Computed values

Q: What does PBEsol ΔSCF on r²SCAN geometries give for Ga-site Be (Be_Ga) in beta-gallium(III) oxide [C2/m] (charge -1, on the Ga site with 4 O at 1.84 to 1.87 Å, atom: Ga with 4 O at 1.83 to 1.87 Å, 2.9 Å from the defect) (remark: such values missed their lab check, which had only other elements)?
A: The Ga 2p BE shift referenced to the same crystallographic site in the pristine host is -0.40 eV and the Ga 2p core-level binding energy shift relative to the average over Ga sites in the perfect crystal is -0.33 eV.

Task: estimate the HSE06 result for Os on Si's site in alpha-quartz SiO2 [P3221] (net spin 2 μB at charge +2 and 1 μB at charge +1) (remark: the spin is unsure; such energies were too low in their lab check).
Answer: vertical optical emission energy, conduction band to defect, charge +2 before capture 5.53 eV and optical ionization energy (vertical) for hole detrapping from charge +2 2.29 eV

Q: What does PBE0-D3(BJ)//ωB97X-D3(BJ) give for the reaction HfCl₃(OSiH₃)(g) → HfCl₂(OSiH₃)(g) + Cl(g) (remark: not checked against measurements)?
A: The energy required to break the bond at T = 0 K is 5.23 eV.

Task: estimate the ωB97X-D3(BJ) result for gaseous SiMeCl (name: chloro(methyl)silicon).
Answer: Si–C interatomic distance 1.885 Å, Si–Cl interatomic distance 2.089 Å and C–Si–Cl angle 98 degrees

Task: estimate the RPBE ΔSCF on r²SCAN+rVV10 geometries result for an N atom (bonded to H and 2 C, and to Ru of the surface) of intact adsorbed HNEtMe on clean RuAl(110) slab (coverage 1.00 × 10¹⁴ cm⁻²) (remark: not checked against measurements).
Answer: core-level N 1s binding-energy shift (relative to N bonded to H and 2 C in gaseous HNEtMe, after adding the adsorbate-free surface's work function) 0.03 eV

Task: estimate the r²SCAN-D4//ωB97X-D3(BJ) result for the gas-phase silylation reaction RhCl(CO)₂ + Si₂Cl₆ → Rh(SiCl₃)(CO)₂ + SiCl₄ (remark: not checked against measurements).
Answer: enthalpy change from reactants to products at 298 K -72.9 kJ mol⁻¹

Q: What does ωB97M-V//ωB97X-D3(BJ) give for the splitting of B(SiH₃)₂⁺ in vacuum into neutral B(SiH₃) and the SiH₃ cation (remark: not checked against measurements; a structure keeps a stray imaginary mode)?
A: The energy of dissociation at 0 K is 4.08 eV.

Q: What does DD-r²SCAN give for Zr-site La (La_Zr) in monoclinic zirconium dioxide [P2₁/c] (most stable configuration of each charge state) (remark: not checked against measurements)?
A: The V_rel (q = -1, EF = VBM) is 13.9 Å³, the V_rel (q = -1, EF = CBM) is 13.6 Å³, the slope of defect formation energy vs. (001) biaxial tensile strain, charge state -1, Fermi level at VBM is -279 meV/% and the slope of defect formation energy vs. tensile strain, uniaxial stress along [100], charge -1, Fermi level at the valence band edge is -108 meV/%.

Task: estimate the HSE06 result for a Si atom (bonded to 3 N at 1.71 to 1.74 Å and 1 Si at 2.41 Å; 2.0 Å from the defect's centre; 0.7 Å into the amorphous Si3N4 from the interface at the N face (000-1) of Al0.25Ga0.75N) at an N vacancy (charge -1; 1.4 Å into the amorphous Si3N4 from the interface at the N face (000-1) of Al0.25Ga0.75N) in a stack of Si3N4 on the polar faces of Al0.25Ga0.75N (remark: one small model of the interface).
Answer: silicon partial atomic charge (IAO scheme, ground state) 1.15 e

Task: estimate the LAK + Boltzmann transport result for I4/mmm Al4Ca(100) with a flat, clean surface (primitive surface cell) (remark: the same calculation in r2SCAN missed its lab check on pure metals).
Answer: non-specularity 1 − p of electron scattering (0 if specular) 0.280, surface-scattering contribution to the resistivity–thickness product per surface, thick-film limit, averaged over current directions 16.81 μΩ cm nm, surface-scattering contribution to the resistivity–thickness product per surface, thick-film limit, current along [010] 10.43 μΩ cm nm, surface-scattering contribution to the resistivity–thickness product per surface, thick-film limit, current along [001] 23.21 μΩ cm nm, diffuse fraction (1 − p) for the unrelaxed atomic positions, 0 for mirror-like reflection 0.262 and resistivity increase due to surface scattering times film thickness, per surface, for thick films with specularity set to zero 60.03 μΩ cm nm

Q: What does r²SCAN-D4//ωB97X-D3(BJ) give for the gas-phase ion-pair formation e⁻ + iPr-amd → (CH3)2CHNC(CH3)N⁻ + iPr⁺ + e⁻ (parent molecule: the neutral radical of the N,N'-diisopropylacetamidinato ligand) (remark: not checked against measurements)?
A: The reaction threshold energy from thermochemistry at 0 K is 8.45 eV.

Q: What does RPBE give for the clean IrO₂(110) surface with an adsorbed Ir_2 cluster (adsorption only, no surface reaction) (remark: the same calculation in r2SCAN+rVV10 missed its lab check; the thin slab distorts)?
A: The energy of the heaped or upright form less the flat-lying form is 1.44 eV.

Q: What does B3LYP-D4/C-PCM give for the second transition state for In–N bond cleavage in In(OH)F(H₂O)-NHIn(OH)₂(H₂O) (InN cluster model) by HCl in aqueous solution (3 further explicit waters, etchant at 1 mol/L, its parts already together, a path on which the metal first binds the new group; at this point: In-N breaks)?
A: The internuclear distance of the scissile In–N bond to the leaving group is 3.160 Å and the imag. freq. (abs. value) is 125 cm^-1.

Q: What does PBEsol on r²SCAN geometries give for interstitial O (2.2 Å into the amorphous HfO2 from the electrode's outer plane; nearest its centre are O at 0.0 Å, Ta at 2.0 Å and Hf at 2.0 Å) in a stack of TaN(001)/a-HfO₂/TaN(001) stack with 4.8 extra O atoms per nm² (remark: atoms' shifts narrowly missed their lab check; one small model of the interface; the stack has a lower, rebuilt form)?
A: The defect-induced initial-state ΔEB(O 1s) for one atom at a distance of 2.6 Å from the defect center is 0.09 eV, the defect-induced initial-state ΔEB(N 1s) for one atom at a distance of 2.9 Å from the defect center is -0.20 eV, the defect-induced initial-state ΔEB(O 1s) for one atom at a distance of 2.9 Å from the defect center is 0.07 eV, the defect-induced initial-state ΔEB(N 1s) for one atom at a distance of 3.2 Å from the defect center is 0.06 eV, the defect-induced initial-state ΔEB(O 1s) for one atom at a distance of 3.3 Å from the defect center is -0.15 eV and the defect-induced initial-state ΔEB(Hf 4f) for one atom at a distance of 3.4 Å from the defect center is -0.24 eV.

Task: estimate the LAK on r²SCAN geometries result for an O atom (bonded to 1 In, 2 Ga and 1 Zn; to 1 In and 2 Ga without the defect; 3.95 Å from the defect) at an O vacancy holding one H (charge +1; as H on metal; the missing O was bonded to 1 In, 1 Ga and 1 Zn; nearest metals Ga at 1.7 Å, Zn at 1.9 Å, In at 2.9 Å, Zn at 3.5 Å and Ga at 3.5 Å) in amorphous In-Ga-Zn oxide (In:Ga:Zn = 1:2:1) (remark: such values missed their lab check; a learned potential made the glass; includes a lasting rearrangement of the glass).
Answer: ¹⁷O NMR quadrupolar coupling parameter C_Q 3.87 MHz

Q: What does r²SCAN give for As-site O in the core of the 90° As-core Shockley partial in cubic gallium arsenide (GaAs) [F4̄3m] (Burgers vector 1/6⟨112⟩, line along ⟨110⟩, glide plane (111), core structure: glide set, with the double-period reconstruction, one defect per 16.0 Å of line) (remark: this method missed its lab check in Si; includes the potential of a charged line, which depends on the cell)?
A: The defect–dislocation binding energy at midgap EF, q = -1 at the core and q = +1 in the bulk, positive for attraction is 2.09 eV and the binding energy to the dislocation in charge state -1 (positive = attractive) is 2.56 eV.